r2SCAN meta-GGA gives Lu2Ni3Si5 (Ibam) (r2SCAN structure, axes c < a < b) a ballistic conductance per area (across the (001) plane) of 0.362 ×10¹⁵ S/m², a ballistic conductance per area (across the (100) plane) of 0.260 ×10¹⁵ S/m², a ballistic conductance per area (across the (010) plane) of 0.330 ×10¹⁵ S/m², a ballistic conductance per area (across the (110) plane) of 0.296 ×10¹⁵ S/m², a ballistic conductance per area (across the (101) plane) of 0.336 ×10¹⁵ S/m² and a ballistic conductance per area (across the (011) plane) of 0.361 ×10¹⁵ S/m². r2SCAN meta-GGA predicts that one additional F atom incorporated in an amorphous TiN matrix (in one cell, at the highest saddle of the easiest endless path, with nearby atoms Ti 2.03, Ti 2.03, Ti 2.09, N 2.23 Å away) (remark: a learned potential made the glass) has a Bader charge of F of -0.79 e, a rough partial volume of F of 11.3 Å³ and a largest displacement of a host atom (one of N) of 0.76 Å. RPBE gives Pt on Al's site paired with one Al vacancy in Pt2Al3 (P-3m1) (remark: the same calculation in r2SCAN missed its lab check on diffusion in compounds; its lowest form is 2 × Al vacancy plus Pt interstitial) an effective formation energy (stoichiometric crystal at 300 °C) of 3.66 eV. HISS predicts that a-InGaZnO$_{4}$:H_i (averaged over samples) (remark: a learned potential made the glass; the activation energy is too high, to judge by measurements) has a long-range migration barrier from the deepest site (charge +1) of 1.49 eV. HISS gives a Si dangling bond (backed by two Ge and one Si) with Al in place of the Si near the interface of HfO2/SiO2 on Si0.75Ge0.25(001) strained to Si (0.6 Å into Si$_{0.75}$Ge$_{0.25}$ from interface 4, the lower-side (001) Si$_{0.75}$Ge$_{0.25}$–SiO$_{2}$ interface) (remark: one site in one model; one charge is only metastable; the same calculation in HSE06 missed its lab check) a transition level above valence band of Si0.75Ge0.25 (0/-1) of 1.36 eV. PBE0-D3(BJ)//ωB97X-D3(BJ) predicts that the gas-phase dissociative ionization e⁻ + ZrCl2(OH)2 → ZrCl2(OH) + OH⁺ + 2 e⁻ (remark: not checked against measurements) has a thermochemical threshold energy at 0 K of 18.20 eV. detailed balance with unit sticking on r2SCAN+rVV10//rev-vdW-DF2 gives O$_{2}$ adsorbed on the Al/Co-terminated CoAl(110) surface (remark: the same calculation in rev-vdW-DF2 missed its lab check on binding energies; some starts fell apart, so it may be short-lived; the slab's lower magnetic state isn't used) a log10 of the desorption rate constant in s⁻¹ (200 °C) of -6.1, a log10 of the desorption rate constant in s⁻¹ (300 °C) of -2.2 and a log10 of the desorption rate constant in s⁻¹ (400 °C) of 0.5. DFT-LDA predicts that TiO$_{2}$:Al (rutile, 2 Al_Ti + 1 V_O in 16 f.u.) (lowest-energy configuration found, (101) film coherently strained to MoO$_{2}$, space group P1, ideal rutile axes) (remark: the same calculation in r2SCAN+rVV10 missed its lab check; the rutile cell can't hold a distortion that may lower it; for one orientation of the dopants; the cell is polar, so this may be a frozen ferroelectric's response; r2SCAN+rVV10 missed a lab check of how strain shifts anatase's soft mode; undoped rutile TiO2 comes out much too soft) has a soft-mode frequency along a of 64 cm-1, a soft-mode frequency along b of 64 cm-1, a soft-mode frequency along c of 95 cm-1, a soft-mode share of the ionic permittivity along a of 0.51, a soft-mode share of the ionic permittivity along b of 0.50 and a soft-mode share of the ionic permittivity along c of 0.33. PBEsol at r2SCAN's lattice predicts that O at an interstitial site paired with O at an interstitial site in beta-trisilicon tetranitride (charge 0, C1 symmetry, local vibrational mode: the 2nd highest of 2 found about its light atoms, in a phonon gap) (remark: its lab check passed, but had no case like this; further local modes may be missing; may lie within the host's longitudinal optical band) has a harmonic wavenumber of 771 cm-1. r2SCAN meta-GGA predicts that zinc blende Al0.75Sc0.25N with Be on 6.25% of the cation sites and compensating vacancies on 2.08% of the N sites (stress-free, one quasi-random Al33Sc12Be3N47 cell) (remark: not checked against measurements) has a lattice constant a of 4.471 Å. CCSD(T)//ωB97X-D3(BJ) predicts that the gas-phase dissociative electron attachment e⁻ + HCOOMe → OCH3⁻ + HCO (parent molecule: methyl formate) (remark: not checked against measurements) has a thermochemical threshold energy at 0 K of 2.71 eV. r2SCAN on r2SCAN+rVV10 geometries gives a surface Si atom (bonded to 3 Si, and to N of the adsorbate; 0.2 Å below the adsorbate-free surface's top heavy atom) beside reacted SiMe3(NHSiMe3) (split into C3H9Si (on Si) and C3H10NSi (on Si)) on bare (100)-oriented silicon surface with asymmetric dimers in a primitive (2×2) pattern (coverage 0.85 × 10¹⁴ cm⁻²) (remark: other products may be lower) a Bader charge of Si (ground state) of 0.92 e and a Bader charge of Si (with the core hole, counting its charge) of -0.23 e. rev-vdW-DF2 gives CH$_{3}$CHCH(ads) on Al$_{3}$Ta(110) with Al termination a net Bader charge on the adsorbate of -0.95 e, a work function change on adsorption (one adsorbate per 1.4 nm²) of -0.24 eV and a highest harmonic wavenumber of the adsorbate of 3019 cm-1. harmonic transition-state theory on RPBE//rev-vdW-DF2 predicts that the reaction of adsorbed NH$_{3}$ with adsorbed I to form adsorbed NH$_{2}$ and HI on the Si-terminated (210) surface of TiSi (lattice constants b < c < a) has a log10 of the backward rate constant in s⁻¹ (300 °C, per site at unit coverages) of 11.5. r2SCAN meta-GGA predicts that the bcc Mo(110)/bcc Mo(110) contact with an hcp Ti(0001) interlayer (7 atomic planes) (stack given from the bottom up, 15/14/15 in-plane cell matching, maximum strain 0.9%, parallel close-packed rows) (remark: an idealized interface) has an interlayer spacing (between the Ti and the upper Mo) of 2.27 Å and a shortest Ti-Mo distance (between the Ti and the upper Mo) of 2.65 Å. r2SCAN meta-GGA predicts that the nitrogen-on-oxygen substitutional defect in In$_{2}$O$_{3}$ (amorphous) (E$_{F}$ = E$_{CBM}$, μ referenced to ½N$_{2}$ and ½O$_{2}$) (remark: a learned potential made the glass; not checked against measurements, and a related check on crystals missed) has a standard deviation over sites of the formation energy (charge +1) of 0.47 eV and a standard deviation over sites of the formation energy (charge -1) of 0.24 eV.